Simulation summary

Task: estimate the harmonic transition-state theory on r2SCAN+rVV10//rev-vdW-DF2 result for the reaction CH3CH2OH* → CH3CHOH* + H* on Ru(0001) precovered with 2.9 PF3 per nm² (1.02 nm² cell) (remark: the same calculation in rev-vdW-DF2 missed its lab check on clean surfaces' barriers; any barrier to entering the layer is left out).
Answer: base-10 logarithm of the reaction probability per incident gas molecule at 300 °C, if not blocked by the layer -0.1

Q: What does harmonic transition-state theory on r2SCAN+rVV10//rev-vdW-DF2 give for the reaction HCOOH* → HCOO* + H* on Ir(111) precovered with 1.9 acac per nm² (1.61 nm² cell, acac: acetylacetonate) (remark: the same calculation in rev-vdW-DF2 missed its lab check on clean surfaces' barriers; any barrier to entering the layer is left out)?
A: The base-10 logarithm of the reaction probability per incident gas molecule at 300 °C, if not blocked by the layer is 0.0.

Q: What does harmonic transition-state theory on rev-vdW-DF2 give for the formation of OOH* and H* from H2O2* on the Rh(111) slab with EtCp preadsorbed at a surface density of 1.9 nm⁻² (1.57 nm² cell) (remark: this method missed its lab check on clean surfaces' barriers; any barrier to entering the layer is left out; may be too fast, as any rise to the separated fragments isn't counted; a reactant or product has no intact minimum)?
A: The base-10 logarithm of the reaction probability per incident gas molecule at 300 °C, if not blocked by the layer is -0.5.

Task: estimate the harmonic transition-state theory on optB88-vdW//rev-vdW-DF2 result for the reaction MoH2Cp2* → MoH2(Cp)* + (Cp)* on Mo(321) precovered with 10.8 H per nm² (1.67 nm² cell) (remark: the same calculation in rev-vdW-DF2 missed its lab check on clean surfaces' barriers; may be too fast, as any rise to the separated fragments isn't counted).
Answer: base-10 logarithm of the reaction probability per incident gas molecule at 300 °C, if not blocked by the layer 0.0